Simulation summary

| Crystal | Space group | Case | Method | Remark | Result |
|---|---|---|---|---|---|
| MgYPt2 | Fm-3m | (110) surface, 9.4 Å film | r2SCAN+SOC | - | DOS near EF (about ±0.2 eV) 0.449 states/eV per atom |
| AlCuTe₂ | I4̄2d | Re at the Cu position, 1 out of 10 | r2SCAN | - | cell length a 6.043 Å; c-axis lattice parameter 12.07 Å; average bond length at the dopant site (4 nearest neighbors) 2.604 Å; per-atom volume change ΔV/V0 0.566 % |
| Al₂CuIr | Cmme | neutral Cu-on-Al antisite defect (14-fold site), relative to the pure elements, supercell of 32 atoms | r2SCAN+SOC | - | E_f 1.5 eV |
| (1 1 0)-oriented Mo₄Nb₅ surface | I4/mmm | 13.6 Å thick film | PET-MAD-S 1.6 (machine-learned potential) | - | surface energy per unit area 2.4 J/m^2 |
| (0 1 0)-oriented TiSnO₃ surface | P2₁/m | 3.7 Å thick film | PBEsol | - | surface energy per unit area 0.4 J/m^2 |
| AlGa₂As₂P | F222 | - | SevenNet-0 (machine-learned potential) | - | maximum zone-centre vibrational frequency of the computational cell 255.7 cm-1 |
| Sn5Se7 | C2/m | Bi substituting for Sn (site 3 of 3), 20% Bi | HSE06 | - | DOS near EF (about ±0.4 eV) 0.252 states/eV per atom |
| AuIr₂Te₄ | Fd3̄m | - | PBEsol | - | DOS near EF (about ±0.4 eV) 0.374 states/eV per atom |
| VTaSi | P4/nmm | - | r2SCAN | - | cell length a 3.535 Å; c-axis lattice parameter 6.977 Å; mass per unit volume 9.900 g/cm³; ⟨dNN⟩ 2.542 Å; average bond length from Ta to its 5 closest atoms 2.616 Å |
| LaFI2 | P63/mmc | sheet, 2 layers | HSE06+D3 | - | theoretical E_gap 3.8 eV |
| ZnCuAgSiTe₄ | I4̄ | Ge at the Si position, 1 out of 4 | r2SCAN | - | cell length a 6.090 Å; c-axis lattice parameter 12.24 Å; average bond length at the dopant site (4 nearest neighbors) 2.637 Å; per-atom volume change ΔV/V0 0.611 % |
| InAlSrGe₂O₈ | P3 | - | rev-vdW-DF2 | - | effective mass of electrons 0.42 m₀ |
| VBa₂S₄ | P2₁/m | Cr at the vanadium position, 1 out of 4 | optB88-vdW | doubtful: it includes the strain energy of another functional's geometry | energy of substitution 0.9 eV |
| Ir4CuAl2Ga | Fmm2 | - | r2SCAN+SOC | doubtful: it includes the strain energy of another functional's geometry | E_mix (ref. Ir₄CuGa₃ and Ir₄CuAl₃, both I4/mmm) 6.006 meV/atom |
| Cu₂PtRh | Cm | Al at the Pt position, 1 out of 9 | PBEsol | - | DOS near EF (about ±0.4 eV) 0.930 states/eV per atom |
| Ge2Bi2STe4 | R3m | neutral Te vacancy (next to 3 Ge), 36-atom cell, from the pure elements | rVV10 | - | E_f 2.3 eV |